* monoclinic Co2Pd2Ni3 (space group Cm): EAM (force field) (remark: without LO-TO splitting) highest Γ-point phonon frequency 257 cm^-1